Within ωB97M-V//r2SCAN+rVV10, the reaction O-H* + GeH4 → O-GeH3* + H2 on methylated amorphous SiO2 with 2.8 Si-CH3/nm² and 1.4 OH/nm² (model of SiOCH) (supercell area of 1.45 nm²) (remark: not checked against measurements; one patch of a glass that a learned potential made; the slab may have a lower form) is found to have a ΔEr for forming the adsorbed products from the non-interacting reactants of -0.36 eV, an energy of the separated products relative to the separated reactants of -0.29 eV and a by-product desorption energy of 0.07 eV.
Within optB88-vdW//rev-vdW-DF2, the reaction Ru(cyclo[CH2CHCHCHCHCH])(CO)3* → Ru(CO)3* + cyclo[CH2CHCHCHCHCH]* on Ru(10-15) (remark: this method puts whole depositions too far uphill) is found to have an energy change of the surface reaction, each species adsorbed on its own of -0.97 eV.
Within RPBE//rev-vdW-DF2, the reaction Mo(acac)3* + O* → Mo(acac)2* + CH3C(O)2CHC(CH3)O* on Mo(110) (acac: acetylacetonate) (remark: this method puts whole depositions too far uphill) is found to have an energy change of the surface reaction, each species adsorbed on its own of 0.93 eV.
Within r2SCAN+rVV10//rev-vdW-DF2, H2O(ads) → OH(ads) + H(ads) on CoSi2(110) with mixed Co/Si termination (remark: not checked against measurements) is found to have an energy change of the surface reaction, each species adsorbed on its own of -0.90 eV.